Simulation summary

Within r2SCAN0, Be₂MgO₃ (Cmc2₁, no. 36) is found to have a calculated bandgap of 8.6 eV. SnPtU (F4̄3m, no. 216) was studied in r2SCAN+rVV10, where its calculated bandgap equals 0.0 eV. HgK₃Cl₃ (Pm3̄m, no. 221) was studied in GW (G₀W₀@HSE06), where its calculated bandgap equals 6.0 eV. CrAlLi₂O₄ (R3̄m, no. 166) was studied in hybrid DFT (HSE06), where its calculated bandgap equals 5.2 eV. TaNSe (Pmmn) was studied in hybrid DFT (HSE06), where its calculated bandgap equals 0.7 eV. Within DFT (r2SCAN), CuNiO₅P (C2/c, no. 15) is found to have a calculated bandgap of 0.1 eV. Sn₂InCsTe₆ (P3̄1m, no. 162) was studied in hybrid DFT (HSE06), where its calculated bandgap equals 0.4 eV. NaBaBi (P-62m) was studied in DFT (PBE), where its calculated bandgap equals 0.3 eV. Ac₂CaS₄ (I4̄2d, no. 122) was studied in hybrid DFT (HSE06), where its calculated bandgap equals 3.3 eV. PbSb₂Te₄ (R3̄m, no. 166) was studied in rev-vdW-DF2, where its calculated bandgap equals 0.1 eV. KBeH3 (Pnma) was studied in DFT (r2SCAN), where its calculated bandgap equals 4.7 eV. Within r2SCAN+D4, sulvanite NbCu₃Te₄ is found to have a calculated bandgap of 1.1 eV.